{"formula": "Nb₃W₅", "sg": "Im3̄m", "case": "Hᵢ[0] center, supercell size: 32 atoms", "xc": "HSE06", "DOS within ~0.4 eV of E_F [states/eV per atom]": 0.391}
{"formula": "LaYSiO₅", "sg": "Pc", "case": "Sb_Si center (site 1 of 2), 1 in every 4 substituted", "xc": "SevenNet-0 (machine-learned potential)", "substitution energy E_sub [eV]": 6.04}
{"formula": "La4YGa5", "sg": "P4/mmm", "case": "(110) surface, 5.2 Å film", "xc": "r2SCAN", "work function φ [eV]": 2.80}
{"formula": "VPO₅", "sg": "P4/nmm", "case": "free-standing 2D crystal, 1-layer", "xc": "optB86b-vdW", "E_vac − E_VBM [eV]": 7.81}
{"formula": "SrCaAu₂Zn₂", "sg": "P3̄m1", "xc": "r2SCAN", "DOS within ~0.2 eV of E_F [states/eV per atom]": 0.541}
{"formula": "BaBiBO₄", "sg": "C2/m", "case": "Va_Bi[0] center, supercell size: 42 atoms", "xc": "r2SCAN", "cell spin magnetic moment [μB]": 1, "maximum atom-resolved spin moment [μB]": 0.370}
{"formula": "monoclinic double perovskite MgLa₂HfO₆", "case": "S_O center (site 1 of 3), 1 in every 24 substituted", "xc": "r2SCAN", "remark": "doubtful: the cell isn't fully relaxed", "calculated maximum gap around the Fermi energy [eV]": 4.436, "calculated E_gap (HOMO-LUMO) [eV]": 4.436}
{"formula": "Sc4Ir2Rh", "sg": "R-3m", "case": "(0001) surface, 14.6 Å film", "xc": "r²SCAN+rVV10", "surface energy [J m-2]": 1.35}
{"formula": "SrAgCuSi₂", "sg": "I4̄m2", "xc": "LDA", "DOS within ~0.4 eV of E_F [states/eV per atom]": 0.322}
{"formula": "Sc₄Rh₂CoZn", "sg": "R3̄m", "xc": "HSE06", "DOS within ~0.4 eV of E_F [states/eV per atom]": 0.404}
{"formula": "HfNbCN", "sg": "P4mm", "case": "P_N center (site 1 of 4), dopant: P, 25%", "xc": "vdW-DF3-opt2", "DOS within ~0.4 eV of E_F [states/eV per atom]": 0.346}
{"formula": "LaScPd₆", "sg": "P4/mmm", "case": "Au_Pd center (next to 8 Pd and 4 Sc), 1 in every 24 substituted", "xc": "PBEsol", "remark": "doubtful", "substitution energy E_sub [eV]": -0.30}